First-principles data

HSE06 run on Al2Mg2Te5 (space group No. 164) finished: calculated band gap = 1.4 eV